Simulation summary

hexagonal N5Ti2W3 (space group P-6m2), C_N (site 2 of 3), 1-in-20 replacement by GGA-PBEsol -> energy of substitution 1.1 eV